DFT results

At the DFT-PBEsol level, a film, in (010) orientation, of V₂Ti₃C₅ (about 8 Å thick, with Zr for the outermost Ti) shows an electron work function of 3.6 eV. According to DFT (LDA), InGa2Al5As8 [Cm] has a calculated maximum bandgap in the neighbourhood of the Fermi energy of 0.780 eV and a calculated HOMO-LUMO gap of 0.780 eV. At the DFT-r2SCAN level, monoclinic Al₃Ga₂BSb₆ [Cm, No. 8] shows a density of 4.870 g/cc, a nearest-neighbor distance averaged over all atoms of 2.541 angstrom, a cell length a of 22.10 angstrom, a b of 4.250 angstrom, a lattice constant c of 7.395 angstrom and a conventional unit cell angle β of 109.2 °. According to DFT-PBEsol, monoclinic Fe₂AsPSe₂ [P2₁, No. 4] has a volume per atom of 15 Å^3/atom.